At the MACE-MPA-0 (machine-learned potential) level, WTi (Cmmm, orthorhombic) (under biaxial strain of -3% in the (001) plane) shows a ΔE vs. the undeformed cell of 33.49 meV atom⁻¹ and an average in-plane stress (σ$_{xx}$ + σ$_{yy}$)/2 (tensile > 0) of -11.91 GPa.